{"formula": "Ag2PS3", "sg": "P212121, orthorhombic", "xc": "DFT (r2SCAN)", "electron effective mass along a [mₑ]": 0.42, "effective mass of electrons along the crystallographic b axis [mₑ]": 0.53, "electron effective mass me* along the c direction [mₑ]": 3.5}
{"formula": "NiBaF5", "sg": "Immm, orthorhombic", "xc": "r2SCAN+U", "effective mass of electrons along the crystallographic b axis [mₑ]": 2.5}
{"formula": "IrSrF6", "sg": "C2/m, monoclinic", "xc": "DFT (r2SCAN)", "electron effective mass along a direction 16° from [101] [mₑ]": 15, "effective mass of electrons along the crystallographic b axis [mₑ]": 18}
{"formula": "H2SO4", "sg": "C2/c", "xc": "r2SCAN+rVV10", "electron m* at 7° relative to the a axis [mₑ]": 0.49, "effective electron mass at 7° to the ab-plane normal [mₑ]": 0.58, "effective mass of electrons along the crystallographic b axis [mₑ]": 0.59}
{"formula": "Nd2LiCsSe4", "sg": "Cmcm, orthorhombic", "xc": "r2SCAN+rVV10", "electron effective mass along a [mₑ]": 0.27, "effective mass of electrons along the crystallographic b axis [mₑ]": 0.80, "electron effective mass me* along the c direction [mₑ]": 1.6}
{"formula": "Rb2TbDyS4", "sg": "P2/m", "xc": "r2SCAN+rVV10", "effective electron mass at 2° to the ab-plane normal [mₑ]": 0.68, "electron effective mass perpendicular to that direction [mₑ]": 0.49}
{"formula": "Rb3(O2)F2", "sg": "Immm", "xc": "DFT (r2SCAN)", "electron effective mass along a [mₑ]": 43}
{"formula": "Ba3AlB3O9", "sg": "R-3, rhombohedral", "xc": "DFT (r2SCAN)", "electron eff. mass (ab plane) [mₑ]": 1.6, "electron effective mass me* along the c direction [mₑ]": 0.95}
{"formula": "C9H19O5P", "sg": "P-1, triclinic", "xc": "r2SCAN+rVV10", "electron effective mass along a direction 10° from [11−1] [mₑ]": 0.75, "electron effective mass along a direction 8° from [1−10] [mₑ]": 1.3, "electron effective mass along a direction 12° from [111] [mₑ]": 1.3}
{"formula": "Rb3Cs2IO6", "sg": "C2/m, monoclinic", "xc": "DFT (r2SCAN)", "electron effective mass at 7° from the normal to the bc plane [mₑ]": 0.45, "electron effective mass along a direction 7° from [001] [mₑ]": 0.47, "effective mass of electrons along the crystallographic b axis [mₑ]": 0.51}
{"formula": "chalcopyrite ZnSnP2", "sg": "I-42d", "xc": "DFT (r2SCAN)", "electron eff. mass (ab plane) [mₑ]": 0.11, "electron effective mass me* along the c direction [mₑ]": 0.12}
{"formula": "C13H12AgN3S2", "sg": "P-1, triclinic", "xc": "r2SCAN+rVV10", "conduction-band effective mass 9° off the ac-plane normal [mₑ]": 1.5, "electron m* at 9° relative to the a axis [mₑ]": 4.9}
{"formula": "K2PtN4O8Cl2", "sg": "P21/c, monoclinic", "xc": "DFT (r2SCAN)", "electron m* at 4° relative to the a axis [mₑ]": 1.2, "effective mass of electrons along the crystallographic b axis [mₑ]": 4.1, "effective electron mass at 4° to the ab-plane normal [mₑ]": 4.5}
{"formula": "Bi2PdFeZr2", "sg": "I-42d, tetragonal", "xc": "DFT (r2SCAN)", "electron eff. mass (ab plane) [mₑ]": 0.92, "electron effective mass me* along the c direction [mₑ]": 1.5}
{"formula": "Ca4OCl6", "sg": "P63mc, hexagonal", "xc": "DFT (r2SCAN)", "electron eff. mass (ab plane) [mₑ]": 3.1, "electron effective mass me* along the c direction [mₑ]": 2.8}
{"formula": "C2H6O6S2Zn", "sg": "Cc, monoclinic", "xc": "r2SCAN+rVV10", "electron m* at 10° relative to the a axis [mₑ]": 0.94, "effective mass of electrons along the crystallographic b axis [mₑ]": 1.0, "effective electron mass at 10° to the ab-plane normal [mₑ]": 4.0}